{"formula": "solid Sn(C12H20P)2 (C12H20P has SMILES CC(C)(C)c1ccc(C(C)(C)C)[p-]1)", "case": "type: molecular crystal, space group: P21/c, Z (primitive): 8, model: ordered (actual crystal disordered)", "xc": "rev-vdW-DF2", "Sn-P bond length (avg.) [Å]": 2.852, "shortest non-bonded C...H distance between molecules [Å]": 2.57, "shortest H···H contact between neighboring molecules [Å]": 2.02, "shortest non-bonded P...H distance between molecules [Å]": 2.99}